According to rev-vdW-DF2, the band of the wag of SbH2 bonded to Ge (one mode per cell) at the reacting site after the step SbH3(g) → SbH2* + H* (at the two atoms of one dimer (bare Ge and bare Ge)) on Si (001) (2×1 phase, H-capped elsewhere) (slab model with a cell area of 2.4 nm²) (remark: the product may have lower forms) has a harmonic wavenumber of 482 cm-1.